Within RPBE on rescaled r2SCAN geometries, (10-10) cleavage with B replacing N atoms at the fracture plane in NTa [P-6m2] (WC prototype, B coverage 2.95 nm⁻², i.e. 1 B per 4 primitive in-plane cells, charge-neutral supercell, cut through an interplanar gap of 1.70 Å, one face N-terminated and the other Ta-terminated) (remark: not checked against measurements; may be of another magnetic state; the clean faces are a reconstruction, which may need heat to form) is found to have a change in relaxed cleavage energy per boron atom (energy of segregation from the crystal to the cleaved surface, negative means embrittlement) of 0.23 eV, a relative change in relaxed W_sep vs. the pure crystal of 3.7 % and a relaxed cleavage energy (sum over both faces) of 3.02 J/m2.